{"compound": "wurtzite AlN", "space_group": "P63mc", "system": "B on Al's site next to a vacancy of Al, charge -1, spin 1, about C1 symmetry, nucleus: N with 3 Al at 1.87 Å, 3.49 Å from the atom with the most spin", "method": "DD-PBE0 on HSE06 geometries", "a_iso(¹⁴N) [MHz]": 14.0, "nitrogen-14 anisotropic hyperfine parameter (A∥ − a)/2 [MHz]": 17.5, "C_Q(¹⁴N) [MHz]": 5.00, "integrated spin magnetization in the atom's Voronoi volume [electrons]": 0.758}
{"compound": "reconstructed SrO-terminated tetragonal SrTiO3(001) after hydroxylation, with bridging OH on two Sr and lattice OH, in which 0.8 OH per nm² have been replaced by Cl", "system": "reaction OH(surface) + 1/2 Cl2(g) → Cl(surface) + 1/2 O2(g) + 1/2 H2(g), lateral cell area of 1.21 nm²", "method": "RPBE//r2SCAN+rVV10", "remark": "not checked against measurements", "average reaction energy from zero to this coverage [eV]": 0.41}
{"compound": "Pt(111) (clean surface)", "system": "surface Pt atom (bonded to 9 Pt, and to F of the adsorbate; level with the adsorbate-free surface's top heavy atom; one of 2 alike) beside reacted ClF3 (split into ClF (on Pt) and 2 × F (on Pt)), at a coverage of 0.94/nm²", "method": "r2SCAN+rVV10", "remark": "other products may be lower", "lower end of the Pt–Pt bond-length range [angstrom]": 2.73, "longest Pt–Pt bond [angstrom]": 2.87, "Pt–F(ads) bond length [angstrom]": 2.03}
{"compound": "quartz (silica)", "space_group": "P3_221, No. 154", "system": "Hf-F pair (Hf_Si–F_O), energetically preferred configuration in each charge state", "method": "DD-r2SCAN", "remark": "not checked against measurements", "lowest principal value of the defect elastic dipole, q = +1, Fermi energy at the valence-band maximum (expansion positive) [eV]": -3.5, "elastic dipole P_mid (intermediate eigenvalue, positive for outward expansion of the crystal), charge +1, E_F = VBM [eV]": 1.5, "maximum principal elastic dipole, charge +1, E_F − E_VBM = 0 (positive for expansion) [eV]": 7.2}